Calculated properties

1. Y2PtIn, thin (110)-oriented layer, about 10 Å thick, orientation given in the ordered crystal's axes, with cadmium in place of the outermost indium: MVS vacuum work function 3.42 eV